| Crystal | Symmetry | System | Functional | Remark | Result | observed |
|---|---|---|---|---|---|---|
| V2CN | P-6m2 | - | HSE06 | - | volume 9.9 Å³ per atom | - |
| NOIF4 | I4cm | at 3 GPa | LDA | - | calculated smallest direct gap 0.825 eV | - |
| La2RuGaSb | P4/mmm | - | PBEsol | - | volume 27.1 Å³ per atom | - |
| MgCd2HgTe4 | Pm | - | PET-OMat-S (machine-learned potential) | - | lowest optical phonon at the zone centre (negative if imaginary) 20.64 cm⁻¹ | - |
| HfW2Si6 | C222 | - | PBEsol | - | lowest optical phonon at the zone centre (negative if imaginary) 120.0 cm⁻¹; electron-phonon coupling constant λ 0.377; electrons' mean free path at 300 K 7.261 nm | - |
| MgFeNi2C | P4/mmm | -1.5% uniaxial strain along [100] | PBEsol | - | volume 10.5 Å³ per atom | - |
| HgZn2SeTe2 | Imm2 | +1% [010] uniaxial strain | HISS | - | lowest optical phonon at the zone centre (negative if imaginary) 33.33 cm⁻¹ | - |
| RhPt2Al4 | R-3m | - | AM05 | - | density of states within about 0.2 eV of the Fermi level 0.151 states/eV per atom | - |
| CaAgBi | P63mc | - | PET-OMat-S (machine-learned potential) | without LO-TO splitting | highest zone-center phonon frequency 184 cm⁻¹ | - |
| ZrS2 | Fd-3m | - | GFN1-xTB (tight binding) | - | highest zone-centre vibration of the computed cell 305.3 cm⁻¹ | - |
| Sc2GaC | R3m | on the lattice of Ti2GaC | r²SCAN | - | resistivity times mean free path, ρλ (in the basal plane) 12.08 10⁻¹⁶ Ω m²; resistivity times mean free path, ρλ (along c) 19.95 10⁻¹⁶ Ω m² | - |
| HfWCS | P-6m2 | - | PET-MAD-S 1.6 (machine-learned potential) | - | elastic constant C44 107.6 GPa; Poisson's ratio (Hill average) 0.291; longitudinal speed of sound in a polycrystal 4.827 km/s; transverse speed of sound in a polycrystal 2.622 km/s; elastic Debye temperature 362.1 K | - |
| HfSiO4 | I41/amd | +1% uniaxial strain along [001] | HSE06 | - | lattice constant a 6.571 Å; lattice constant c 6.019 Å; density 6.915 g/cm³; mean distance to the nearest neighbour 1.707 Å; shortest distance from Si to its first shell of neighbours 1.625 Å; longest distance from Si to its first shell of neighbours 1.625 Å | unstrained HfSiO4 (hafnon, I41/amd): density = 6.97 g/cm³ (calculated from X-ray cell, synthetic); unstrained HfSiO4 (zircon, I41/amd): a = 6.572, c = 5.963 Å |
| Al2CO | P-4m2 | +1% biaxial strain in the (001) plane | HSE06 | - | calculated smallest direct gap 2.457 eV | - |
| AlIn3AsSb3 | Pmm2 | - | HSE06 | - | formation energy -0.26 eV per atom | - |
| CaMgSe2 | R-3m | - | PBEsol | - | static dielectric constant 14.1 | - |
| Na2Rh | Fm-3m | - | SCAN | - | net magnetic moment 0.35 μB per atom | - |
| InGa4P4Sb | R3m | [11-20], [1-100] shear strain component = +2.25% | r²SCAN | - | energy relative to the unstrained cell 1.767 meV/atom; shear stress 1.098 GPa | - |
| Ta5Rh | P4/mmm | (001) in-plane biaxial strain of -2% | HSE12 | - | volume 17.0 Å³ per atom | - |
| Sr4PbS5 | I4/m | - | r²SCAN | - | volume 27.4 Å³ per atom | - |
| Hf2Ru | P4/mmm | using the Ta2Ru cell parameters | HSE06 | - | lowest optical phonon at the zone centre (negative if imaginary) 76.41 cm⁻¹ | - |
| Mo3Cu | Immm | - | HSE06 | - | calculated band gap 0.00 eV | - |
| NaK2Cl3 | I4/mmm | - | r²SCAN | - | density 2.020 g/cm³; mean distance to the nearest neighbour 2.944 Å; lattice constant a 4.337 Å; lattice constant c 18.14 Å; mean distance from the K site to its 6 nearest neighbours 3.080 Å | - |
| ScRu2RhB2 | Cmmm | - | revTPSS | doubtful: it includes the strain energy of another functional's geometry | formation energy -0.53 eV per atom | - |